* a free-standing (111) film of 5 cation layers cut from non-polar orthorhombic (Pbcn) Hf0.5Zr0.5O2, indexed on a 4.9 × 5.7 × 5.2 Å cell, Hf and Zr in alternate planes, with 2 H2O taken up on each face per 48 Å² cell: PBEsol on r2SCAN+rVV10 geometries (remark: not checked against measurements; it may have no barrier to the lower form; only metastable) total energy referenced to the bulk monoclinic (P21/c) crystal and isolated H2O molecules at T = 0 K 192.0 meV per cation
* a free-standing (100) film of 8 cation layers cut from tetragonal (P42/nmc) ZrO2, indexed on a 3.6 × 3.6 × 5.2 Å cell, with 3 H2O taken up on each face per 37 Å² cell: one-shot HSE06 on r2SCAN+rVV10 orbitals and geometries (remark: not checked against measurements; it may have no barrier to the lower form; only metastable) total energy referenced to the bulk monoclinic (P21/c) crystal and isolated H2O molecules at T = 0 K 58.5 meV per cation